| Crystal | Symmetry | Method | Enthalpy of formation [eV per atom] |
|---|---|---|---|
| NaBaHI | P4/nmm | r2SCAN+rVV10 | -0.98 |